We ran OFR2 on ScHfZrAl3 (space group Imm2) (remark: doubtful: it includes the strain energy of another functional's geometry) and found that its formation energy referenced to the Imma phases of ScZr2Al3 and ScHf2Al3 is -0.200 meV per atom.